Relaxed structures from a DFT study of interstitial N at the perfect screw dislocation in Ge (Fd-3m)

They can include metastable forms and reference structures, such as a clean host or a free molecule. Learned potentials proposed many of the starting structures, and made any amorphous part.

The defect in the dipole's cell (Ge576N, charge -1), relaxed in r2SCAN:
577
Lattice="21.2816 -19.7002 2.0054 20.7081 19.7002 -2.014 0 0 16.0607" pbc="T T T"
Ge 30.169 10.265 -1.032
Ge 27.84 9.48 -0.768
Ge 13.87 9.361 -0.715
Ge 13.869 6.903 -0.649
Ge 16.187 10.207 -0.575
Ge 23.175 10.29 -0.557
Ge 16.182 12.669 -0.55
Ge 25.484 13.597 -0.612
Ge 18.559 6.139 -0.473
Ge 25.53 6.196 -0.535
Ge 20.873 6.985 -0.459
Ge 20.857 9.445 -0.512
Ge 23.164 12.752 -0.516
Ge 18.497 13.511 -0.475
Ge 25.576 3.737 -0.363
Ge 18.469 15.97 -0.352
Ge 23.256 2.892 -0.285
Ge 18.598 3.681 -0.32
Ge 20.776 16.826 -0.329
Ge 20.713 19.281 -0.085
Ge 16.455 0.38 -0.021
Ge 23.303 0.434 -0.028
Ge 40.807 0.405 -0.029
Ge 14.196 -0.473 0.051
Ge 27.919 -0.376 0.121
Ge 5.838 0.474 0.07
Ge 36.105 3.624 0.218
Ge 33.8 2.746 0.322
Ge 30.455 2.822 0.318
Ge 25.76 -3.667 0.44
Ge 14.117 -2.937 0.368
Ge 5.715 2.922 0.357
Ge 28.077 -2.82 0.613
Ge 30.157 0.424 0.628
Ge 8.049 3.67 0.622
Ge 11.826 -6.294 0.729
Ge 11.837 -3.874 0.656
Ge 8.047 6.149 0.73
Ge 31.332 6.959 0.825
Ge 30.455 -6.97 0.891
Ge 31.338 9.423 0.917
Ge 30.46 -9.438 0.962
Ge 10.359 9.418 1.02
Ge 9.469 -6.977 1.066
Ge 10.362 6.95 1.097
Ge 32.77 -6.167 1.242
Ge 12.696 10.191 1.247
Ge 32.762 -3.687 1.349
Ge 28.971 6.268 1.255
Ge 26.674 10.295 1.29
Ge 26.671 12.763 1.342
Ge 7.063 -2.77 1.425
Ge 12.76 2.798 1.409
Ge 15.055 6.106 1.409
Ge 17.362 9.402 1.449
Ge 24.348 9.474 1.434
Ge 15.008 13.488 1.444
Ge 17.375 6.942 1.507
Ge 24.357 7.013 1.481
Ge 19.679 10.245 1.493
Ge 19.665 12.705 1.527
Ge 21.979 13.55 1.515
Ge 4.747 -3.635 1.55
Ge 35.098 -2.939 1.563
Ge 15.079 3.644 1.563
Ge 28.741 3.875 1.609
Ge 22.043 6.167 1.559
Ge 21.945 16.008 1.649
Ge 10.758 -0.568 1.667
Ge 19.772 2.855 1.723
Ge 26.548 2.89 1.733
Ge 22.079 3.706 1.71
Ge 34.969 -0.495 1.828
Ge 37.287 0.376 1.938
Ge 17.547 -0.456 2.048
Ge 24.374 -0.416 2.048
Ge 2.288 0.441 1.965
Ge 12.975 0.369 1.965
Ge 19.849 0.4 2.005
Ge 26.629 0.43 2.009
Ge 6.976 -0.336 2.101
Ge 20.045 -16.839 2.221
Ge 37.23 2.833 2.231
Ge 22.348 -15.984 2.263
Ge 22.234 -3.708 2.322
Ge 17.595 -2.914 2.282
Ge 32.279 3.57 2.291
Ge 22.319 -13.526 2.409
Ge 17.662 -12.764 2.437
Ge 19.952 -7.005 2.435
Ge 15.287 -3.759 2.378
Ge 24.539 -2.862 2.379
Ge 4.543 3.74 2.37
Ge 15.353 -13.618 2.505
Ge 24.633 -12.687 2.497
Ge 17.648 -10.305 2.503
Ge 24.63 -10.227 2.54
Ge 19.963 -9.462 2.469
Ge 15.296 -6.218 2.51
Ge 22.265 -6.164 2.455
Ge 26.951 -6.928 2.635
Ge 10.626 -2.894 2.603
Ge 12.973 -9.51 2.705
Ge 26.946 -9.385 2.69
Ge 12.982 -7.056 2.722
Ge 29.299 -3.658 2.74
Ge 32.489 6.032 2.725
Ge 29.287 -6.13 2.84
Ge 9.208 3.008 2.757
Ge 9.107 0.597 3.037
Ge 30.163 10.26 2.995
Ge 8.296 -6.127 3.149
Ge 33.977 -7.055 3.244
Ge 30.028 0.591 3.18
Ge 11.554 6.112 3.177
Ge 8.314 -3.653 3.269
Ge 11.561 3.641 3.32
Ge 27.825 7.036 3.319
Ge 13.866 9.396 3.308
Ge 27.828 9.493 3.287
Ge 31.607 -2.886 3.385
Ge 13.878 6.93 3.375
Ge 16.191 10.214 3.44
Ge 25.48 13.583 3.39
Ge 30.062 3.039 3.483
Ge 18.55 6.128 3.541
Ge 25.505 6.203 3.499
Ge 20.854 9.436 3.5
Ge 23.17 10.28 3.457
Ge 16.177 12.674 3.463
Ge 23.162 12.741 3.495
Ge 18.492 13.519 3.541
Ge 36.27 -3.752 3.573
Ge 3.541 -2.833 3.618
Ge 16.272 2.816 3.632
Ge 20.865 6.976 3.555
Ge 38.579 -2.907 3.674
Ge 18.584 3.668 3.692
Ge 25.446 3.747 3.716
Ge 18.463 15.981 3.664
Ge 20.771 16.829 3.691
Ge 23.173 2.885 3.782
Ge 38.525 -0.447 3.892
Ge 33.94 0.376 3.944
Ge 3.378 -0.389 3.963
Ge 27.916 -0.38 3.996
Ge 16.315 0.369 4
Ge 23.276 0.427 4.038
Ge 40.828 0.404 3.955
Ge 20.689 19.284 3.956
Ge 13.995 -0.492 4.1
Ge 20.997 -0.433 4.05
Ge 5.638 0.46 4.051
Ge 23.52 -16.806 4.247
Ge 18.842 -16.031 4.248
Ge 18.756 -3.743 4.308
Ge 21.062 -2.889 4.296
Ge 33.614 2.827 4.276
Ge 35.994 3.616 4.285
Ge 18.828 -13.572 4.424
Ge 21.143 -12.726 4.427
Ge 18.777 -6.203 4.435
Ge 14.113 -2.941 4.382
Ge 31.753 -0.585 4.391
Ge 5.715 2.923 4.373
Ge 25.806 -13.504 4.508
Ge 21.133 -10.267 4.479
Ge 16.457 -9.513 4.525
Ge 23.451 -9.427 4.532
Ge 16.462 -7.049 4.504
Ge 23.443 -6.968 4.489
Ge 25.73 -3.666 4.456
Ge 14.128 -12.846 4.562
Ge 25.76 -6.127 4.597
Ge 11.78 -3.692 4.632
Ge 28.043 -2.813 4.604
Ge 28.128 -12.69 4.692
Ge 14.139 -10.378 4.653
Ge 28.128 -10.234 4.713
Ge 11.777 -6.173 4.73
Ge 7.995 3.858 4.677
Ge 8.003 6.278 4.761
Ge 31.329 6.906 4.832
Ge 30.464 -6.992 4.911
Ge 31.34 9.383 4.926
Ge 30.456 -9.452 4.977
Ge 10.365 9.425 5.037
Ge 9.462 -6.972 5.094
Ge 10.359 6.964 5.106
Ge 32.819 -6.301 5.24
Ge 32.822 -3.88 5.319
Ge 29.005 6.14 5.278
Ge 12.694 10.208 5.292
Ge 26.647 10.331 5.311
Ge 7.074 -2.814 5.406
Ge 15.058 6.089 5.425
Ge 26.651 12.783 5.366
Ge 12.779 2.76 5.46
Ge 28.899 3.666 5.522
Ge 17.378 6.933 5.526
Ge 24.339 7.02 5.509
Ge 17.366 9.396 5.463
Ge 24.336 9.479 5.457
Ge 19.684 10.241 5.508
Ge 19.671 12.704 5.537
Ge 15.012 13.488 5.465
Ge 21.988 13.551 5.528
Ge 4.753 -3.657 5.55
Ge 35.098 -2.928 5.58
Ge 15.098 3.622 5.589
Ge 22.028 6.172 5.582
Ge 9.078 0.55 5.679
Ge 26.605 2.909 5.731
Ge 21.959 16.012 5.657
Ge 19.734 2.854 5.755
Ge 22.024 3.714 5.759
Ge 35.171 -0.458 5.865
Ge 17.535 -0.463 6.017
Ge 6.859 -0.386 5.964
Ge 2.283 0.439 6.031
Ge 19.817 0.397 6
Ge 37.434 0.376 5.96
Ge 26.779 0.46 5.99
Ge 24.479 -0.406 6.063
Ge 12.865 0.325 6.131
Ge 20.029 -16.841 6.224
Ge 37.235 2.823 6.238
Ge 22.34 -15.995 6.27
Ge 22.235 -3.702 6.341
Ge 17.582 -2.918 6.29
Ge 22.323 -13.536 6.422
Ge 15.278 -3.77 6.396
Ge 24.544 -2.853 6.404
Ge 4.539 3.74 6.378
Ge 15.32 -13.626 6.532
Ge 17.636 -12.767 6.452
Ge 24.638 -12.695 6.512
Ge 17.636 -10.308 6.518
Ge 19.955 -9.463 6.485
Ge 19.949 -7.004 6.454
Ge 15.291 -6.23 6.516
Ge 22.265 -6.16 6.472
Ge 32.446 3.612 6.546
Ge 24.628 -10.238 6.554
Ge 26.946 -6.96 6.642
Ge 9.209 2.873 6.622
Ge 12.962 -9.522 6.682
Ge 26.955 -9.425 6.698
Ge 12.971 -7.056 6.683
Ge 29.268 -3.68 6.721
Ge 29.271 -6.147 6.847
Ge 10.629 -3.02 6.765
Ge 32.506 6.084 6.778
Ge 31.737 -0.631 6.985
Ge 30.166 10.245 6.997
Ge 10.732 -0.612 7.054
Ge 8.275 -6.124 7.173
Ge 11.533 6.106 7.184
Ge 33.974 -7.035 7.311
Ge 8.277 -3.655 7.317
Ge 31.622 -3.04 7.256
Ge 11.518 3.633 7.301
Ge 27.821 7.047 7.274
Ge 13.873 9.359 7.316
Ge 27.827 9.494 7.266
Ge 30.184 2.881 7.436
Ge 13.872 6.901 7.383
Ge 25.481 13.603 7.421
Ge 25.514 6.201 7.508
Ge 20.857 9.444 7.525
Ge 16.19 10.204 7.452
Ge 23.174 10.289 7.483
Ge 16.186 12.664 7.474
Ge 23.163 12.752 7.518
Ge 36.272 -3.753 7.58
Ge 3.564 -2.836 7.621
Ge 18.562 6.137 7.567
Ge 20.876 6.983 7.586
Ge 18.5 13.509 7.553
Ge 38.577 -2.907 7.699
Ge 16.294 2.825 7.675
Ge 18.6 3.68 7.74
Ge 25.485 3.746 7.722
Ge 18.476 15.968 7.673
Ge 20.781 16.824 7.698
Ge 33.873 0.32 7.842
Ge 23.197 2.891 7.789
Ge 20.72 19.28 7.939
Ge 38.523 -0.452 7.962
Ge 3.52 -0.388 7.982
Ge 20.974 -0.427 8.046
Ge 16.457 0.378 8.016
Ge 23.268 0.432 8.014
Ge 40.807 0.406 7.998
Ge 14.197 -0.476 8.085
Ge 27.851 -0.395 8.092
Ge 5.84 0.474 8.097
Ge 23.511 -16.803 8.265
Ge 18.842 -16.023 8.258
Ge 18.752 -3.732 8.321
Ge 21.056 -2.882 8.309
Ge 30.072 0.547 8.343
Ge 36.073 3.626 8.323
Ge 18.829 -13.567 8.428
Ge 21.144 -12.724 8.434
Ge 18.773 -6.192 8.45
Ge 14.117 -2.941 8.399
Ge 33.757 2.77 8.385
Ge 5.719 2.922 8.381
Ge 25.809 -13.503 8.532
Ge 21.136 -10.266 8.49
Ge 16.461 -9.499 8.542
Ge 23.453 -9.425 8.544
Ge 16.458 -7.038 8.521
Ge 23.446 -6.966 8.503
Ge 25.747 -3.671 8.467
Ge 14.131 -12.795 8.585
Ge 25.767 -6.132 8.606
Ge 28.066 -2.826 8.627
Ge 8.052 3.669 8.649
Ge 14.134 -10.324 8.669
Ge 11.837 -3.88 8.684
Ge 28.123 -12.669 8.759
Ge 28.126 -10.216 8.76
Ge 11.824 -6.301 8.756
Ge 8.049 6.148 8.76
Ge 30.463 -6.98 8.922
Ge 31.354 6.974 8.863
Ge 30.463 -9.445 8.994
Ge 31.356 9.435 8.952
Ge 9.47 -6.992 9.094
Ge 10.363 6.949 9.128
Ge 10.361 9.416 9.052
Ge 32.778 -6.177 9.274
Ge 29.004 6.292 9.253
Ge 12.698 10.188 9.278
Ge 26.673 10.308 9.324
Ge 32.773 -3.699 9.381
Ge 12.757 2.797 9.442
Ge 28.994 3.874 9.358
Ge 15.055 6.106 9.442
Ge 26.67 12.772 9.374
Ge 7.062 -2.769 9.453
Ge 17.374 6.944 9.541
Ge 24.371 7.012 9.533
Ge 17.361 9.403 9.481
Ge 24.353 9.475 9.475
Ge 19.677 10.247 9.526
Ge 15.015 13.475 9.469
Ge 21.978 13.552 9.547
Ge 4.745 -3.631 9.581
Ge 35.108 -2.943 9.599
Ge 15.073 3.645 9.6
Ge 22.056 6.169 9.606
Ge 19.665 12.706 9.559
Ge 10.758 -0.568 9.695
Ge 26.727 2.931 9.698
Ge 21.945 16.009 9.68
Ge 19.792 2.861 9.792
Ge 22.109 3.711 9.804
Ge 34.991 -0.495 9.874
Ge 2.294 0.441 9.991
Ge 12.974 0.369 9.996
Ge 37.309 0.372 9.978
Ge 26.648 0.464 10.01
Ge 17.553 -0.451 10.088
Ge 24.39 -0.395 10.073
Ge 6.975 -0.336 10.13
Ge 19.857 0.405 10.054
Ge 20.031 -16.837 10.235
Ge 22.34 -15.983 10.284
Ge 17.599 -2.909 10.316
Ge 37.276 2.828 10.277
Ge 22.317 -13.525 10.435
Ge 15.29 -3.754 10.409
Ge 22.24 -3.698 10.35
Ge 24.546 -2.844 10.405
Ge 4.548 3.743 10.391
Ge 15.334 -13.608 10.538
Ge 17.653 -12.765 10.464
Ge 24.633 -12.685 10.525
Ge 17.644 -10.303 10.531
Ge 19.962 -9.46 10.497
Ge 19.954 -7 10.464
Ge 15.3 -6.212 10.54
Ge 22.268 -6.156 10.484
Ge 32.607 3.646 10.532
Ge 24.631 -10.225 10.568
Ge 10.626 -2.894 10.63
Ge 12.983 -9.498 10.732
Ge 26.949 -9.382 10.719
Ge 26.955 -6.923 10.663
Ge 12.987 -7.047 10.75
Ge 29.313 -3.654 10.755
Ge 9.204 3.007 10.787
Ge 32.561 6.119 10.78
Ge 29.294 -6.128 10.863
Ge 30.109 0.611 10.98
Ge 30.179 10.287 11.019
Ge 9.106 0.596 11.066
Ge 8.297 -6.122 11.174
Ge 30.292 3.024 11.2
Ge 11.551 6.111 11.208
Ge 33.981 -7.06 11.277
Ge 8.314 -3.65 11.296
Ge 27.87 7.047 11.331
Ge 13.864 9.396 11.341
Ge 27.851 9.502 11.304
Ge 31.622 -2.879 11.407
Ge 11.554 3.641 11.35
Ge 13.875 6.931 11.406
Ge 25.48 13.585 11.424
Ge 25.563 6.202 11.537
Ge 20.853 9.44 11.533
Ge 16.189 10.213 11.471
Ge 23.17 10.285 11.49
Ge 16.178 12.671 11.495
Ge 23.161 12.745 11.527
Ge 36.286 -3.771 11.596
Ge 3.541 -2.832 11.649
Ge 18.551 6.133 11.575
Ge 20.867 6.98 11.59
Ge 18.492 13.518 11.573
Ge 38.591 -2.915 11.702
Ge 16.268 2.818 11.666
Ge 18.578 3.673 11.733
Ge 18.465 15.978 11.699
Ge 20.772 16.829 11.722
Ge 23.348 2.906 11.833
Ge 25.702 3.748 11.778
Ge 38.549 -0.457 11.924
Ge 3.378 -0.387 11.994
Ge 27.992 -0.325 11.959
Ge 16.315 0.373 12.034
Ge 33.97 0.355 12.001
Ge 40.847 0.401 11.983
Ge 20.693 19.283 11.991
Ge 13.995 -0.487 12.132
Ge 21.04 -0.41 12.09
Ge 23.336 0.446 12.085
Ge 5.637 0.462 12.079
Ge 23.528 -16.805 12.263
Ge 18.876 -16.026 12.281
Ge 18.775 -3.723 12.339
Ge 21.084 -2.868 12.329
Ge 36.133 3.659 12.347
Ge 18.836 -13.565 12.449
Ge 14.115 -2.935 12.413
Ge 31.742 -0.551 12.365
Ge 33.839 2.808 12.416
Ge 5.712 2.925 12.401
Ge 25.808 -13.501 12.536
Ge 21.151 -12.718 12.454
Ge 21.141 -10.257 12.507
Ge 16.479 -7.022 12.534
Ge 23.456 -6.951 12.517
Ge 18.794 -6.183 12.466
Ge 25.754 -3.636 12.477
Ge 14.177 -12.779 12.601
Ge 16.483 -9.482 12.557
Ge 23.46 -9.414 12.56
Ge 25.776 -6.106 12.624
Ge 28.071 -2.771 12.605
Ge 28.129 -12.688 12.721
Ge 14.169 -10.323 12.688
Ge 28.129 -10.23 12.742
Ge 11.781 -3.682 12.661
Ge 7.991 3.859 12.706
Ge 11.783 -6.159 12.758
Ge 8.001 6.278 12.79
Ge 30.464 -6.984 12.941
Ge 31.399 7.011 12.868
Ge 30.457 -9.446 13.005
Ge 31.374 9.463 12.957
Ge 9.466 -6.952 13.12
Ge 10.356 6.966 13.135
Ge 10.362 9.428 13.067
Ge 32.819 -6.294 13.268
Ge 32.829 -3.873 13.346
Ge 29.098 6.212 13.279
Ge 12.691 10.212 13.322
Ge 26.66 10.319 13.336
Ge 7.072 -2.811 13.434
Ge 29.412 3.756 13.404
Ge 26.656 12.776 13.394
Ge 12.768 2.759 13.489
Ge 15.053 6.09 13.454
Ge 24.358 7.017 13.53
Ge 17.362 9.4 13.495
Ge 24.344 9.477 13.481
Ge 19.68 10.246 13.538
Ge 15.01 13.482 13.498
Ge 4.753 -3.655 13.583
Ge 35.119 -2.957 13.599
Ge 15.084 3.623 13.616
Ge 22.044 6.173 13.606
Ge 17.372 6.938 13.555
Ge 19.669 12.707 13.57
Ge 21.986 13.555 13.559
Ge 9.075 0.551 13.71
Ge 21.956 16.015 13.691
Ge 19.771 2.86 13.768
Ge 26.997 2.944 13.815
Ge 22.08 3.715 13.76
Ge 35.207 -0.503 13.895
Ge 17.548 -0.452 14.045
Ge 6.856 -0.383 13.994
Ge 19.833 0.406 14.027
Ge 37.457 0.371 13.984
Ge 26.931 0.487 14.034
Ge 24.581 -0.365 14.098
Ge 2.286 0.439 14.064
Ge 20.073 -16.843 14.245
Ge 12.859 0.325 14.161
Ge 22.37 -15.991 14.292
Ge 17.595 -2.905 14.319
Ge 37.343 2.823 14.273
Ge 22.33 -13.532 14.449
Ge 15.29 -3.751 14.426
Ge 22.267 -3.675 14.37
Ge 24.585 -2.822 14.435
Ge 4.541 3.741 14.411
Ge 32.599 3.691 14.446
Ge 17.671 -12.746 14.485
Ge 24.643 -12.69 14.541
Ge 19.974 -9.445 14.516
Ge 19.967 -6.985 14.484
Ge 15.308 -6.206 14.546
Ge 22.285 -6.139 14.502
Ge 15.357 -13.583 14.569
Ge 17.657 -10.286 14.55
Ge 24.633 -10.231 14.583
N 30.768 3.184 14.572
Ge 12.995 -9.471 14.716
Ge 26.958 -9.417 14.727
Ge 12.987 -7.017 14.713
Ge 26.951 -6.951 14.671
Ge 29.271 -3.653 14.747
Ge 9.204 2.874 14.653
Ge 10.628 -3.019 14.796
Ge 32.572 6.15 14.795
Ge 29.272 -6.127 14.872
Ge 31.723 -0.599 15.048
Ge 10.728 -0.61 15.087
Ge 8.275 -6.117 15.202
Ge 11.531 6.107 15.214
Ge 33.969 -7.031 15.342
Ge 8.274 -3.649 15.346
Ge 31.627 -3.016 15.274
Ge 11.514 3.634 15.332
Ge 27.845 7.025 15.299
Ge 36.271 -3.763 15.617
Ge 38.575 -2.91 15.732
Ge 3.563 -2.835 15.655
Ge 16.292 2.826 15.688
Ge 33.897 0.317 15.822
Ge 38.523 -0.456 15.997
Ge 3.518 -0.387 16.018
Ge 20.998 -0.419 16.066
Ge 23.516 -16.803 16.3
Ge 18.919 -16.019 16.282
Ge 18.764 -3.721 16.349
Ge 21.071 -2.874 16.337
Ge 18.849 -13.563 16.463
Ge 21.158 -12.717 16.466
Ge 21.144 -10.26 16.522
Ge 23.452 -6.962 16.534
Ge 18.787 -6.18 16.48
Ge 25.809 -13.502 16.563
Ge 14.183 -12.744 16.625
Ge 16.483 -9.476 16.576
Ge 23.459 -9.42 16.575
Ge 16.472 -7.02 16.551
Ge 25.771 -6.128 16.638
Ge 14.158 -10.284 16.702
Ge 28.122 -12.667 16.789
Ge 28.124 -10.214 16.79
